| Crystal | System | Functional | Remark | Shortest bond length Si-Ni [Å] | Longest bond length Si-Ni [Å] | Bond length Si-Si [Å] | Bond length Si-O (to the adsorbate) [Å] |
|---|---|---|---|---|---|---|---|
| NiSi(010) (clean surface, Pnma indexing, b = shortest axis) | surface Si atom (bonded to 4 Ni and Si, and to O of the adsorbate; 0.1 Å above the adsorbate-free surface's top heavy atom) beside intact adsorbed HCHO, adsorbed at an areal density of 0.89/nm² | r²SCAN+rVV10 | the thin slab distorts; the surface is metastable, as it has a lower form | 2.26 | 2.44 | 2.58 | 1.66 |